Within HSE06, the (101) surface of FeSn4 in P4/mcc, #124 (8.5 Å film) (remark: doubtful) is found to have an electron work function of 4.2 eV.

A (11-20) film of TiVC2 (about 7 Å thick (on the ordered crystal's own axes)) was studied in HSE06 (remark: doubtful), where its electron work function equals 4.0 eV.

The (100) surface of MnP-type NiGe (10.6 Å film) was studied in PBEsol, where its electron work function equals 4.7 eV.

Within r²SCAN, the (100) surface of Sc2Zn in Pnma, #62 (12.3 Å film) is found to have an electron work function of 2.9 eV.

Within PBEsol, a (100) film of Y4Ru3Ni (about 7 Å thick ({110} on the underlying cubic axes), with Pt for the outermost Ni) is found to have an electron work function of 3.9 eV.

The (110) surface of Fe2AlSi in P4/mmm (3.9 Å film) was studied in PBEsol, where its electron work function equals 4.7 eV.

The (010) surface of LiAuP2 in C2/m, #12 (11.3 Å film) was studied in HSEsol, where its electron work function equals 5.0 eV.

The (11-20) surface of HfNb2VN4 in P3m1 (7.4 Å film) was studied in PBEsol, where its electron work function equals 3.8 eV.

An isolated sheet of Zr2TiMoSe8 in C2/m, #12 (1 layer) was studied in rVV10, where its electron work function equals 5.3 eV.

Within PBEsol, the (100) surface of TaCo3 in I4/mmm, #139 (3.6 Å film) is found to have an electron work function of 4.5 eV.

Within PBEsol, the (10-10) surface of Ba3FeSb2O6 in P-3m1, #164 (10.0 Å film) (remark: not the ground state) is found to have an electron work function of 3.0 eV.

The (100) surface of Nb7Ru in I4/mmm, #139 (11.4 Å film) was studied in r²SCAN, where its electron work function equals 4.4 eV.